Computed values

Within HSE06, BaHo2NiO5 (Immm, no. 71) is found to have an E_form of -2.99 eV atom⁻¹.

Within r2SCAN, elpasolite F6GaKRb2 (Fm-3m, no. 225) is found to have an E_form of -3.07 eV atom⁻¹.

Within r2SCAN, InO2Rb (I-42d, no. 122) is found to have an E_form of -1.69 eV atom⁻¹.

Within r2SCAN+rVV10, O2S (Aea2, no. 41) is found to have an E_form of -1.07 eV atom⁻¹.

Within r2SCAN+rVV10, CaMo3N6 (P63/mcm, no. 193) is found to have an E_form of -0.41 eV atom⁻¹.

Ba2F6Zn (Cmce, no. 64) was studied in HSE06, where its E_form equals -3.52 eV atom⁻¹.

Within r2SCAN, As2Cu2Y (I4/mmm, no. 139) is found to have an E_form of -0.62 eV atom⁻¹.

Al4Ba3Ge4 (P-6m2, no. 187) was studied in r2SCAN, where its E_form equals -0.38 eV atom⁻¹.

Within r2SCAN+rVV10, Be11C4N2 (P3m1, no. 156) is found to have an E_form of -0.52 eV atom⁻¹.

CdI3Tl (Cc, no. 9) was studied in r2SCAN, where its E_form equals -0.69 eV atom⁻¹.

Within r2SCAN, CuEu2Pd5 (P4/mmm, no. 123) is found to have an E_form of -0.51 eV atom⁻¹.

Within r2SCAN, NbVO5 (P4/nmm) is found to have an E_form of -2.71 eV atom⁻¹.

Within r2SCAN, Al2OsRu (Fm-3m, no. 225) is found to have an E_form of -0.58 eV atom⁻¹.

Within r2SCAN, PbCrO(BO3) (Pnma) is found to have an E_form of -2.21 eV atom⁻¹.

Within PBEsol, Bi2GeO8Te (P-1, no. 2) is found to have an E_form of -1.33 eV atom⁻¹.

Within r2SCAN, Ag6Ba2K (P6/mmm, no. 191) is found to have an E_form of -0.16 eV atom⁻¹.

Within r2SCAN+rVV10, C2KLaO6 (R-3, no. 148) is found to have an E_form of -2.29 eV atom⁻¹.

Within PBE, AlSnV8 (R-3m, no. 166) is found to have an E_form of -0.06 eV atom⁻¹.

CdNa2S2 (Pccn, no. 56) was studied in r2SCAN, where its E_form equals -1.08 eV atom⁻¹.

Within r2SCAN+rVV10, Na2HfI6 (I4/m) is found to have an E_form of -1.15 eV atom⁻¹.

I6K2Os (P21/c, no. 14) was studied in r2SCAN, where its E_form equals -0.72 eV atom⁻¹.

Within r2SCAN, CuLi3 (R-3m, no. 166) is found to have an E_form of 0.07 eV atom⁻¹.

Y5Tl3 (P63/mcm) was studied in r2SCAN, where its E_form equals -0.47 eV atom⁻¹.

Cs3O4P (Pmmn, no. 59) was studied in PBE, where its E_form equals -2.11 eV atom⁻¹. In experiments on Cs3O4P (Pnma), the formation enthalpy is -1909 kJ/mol (298 K).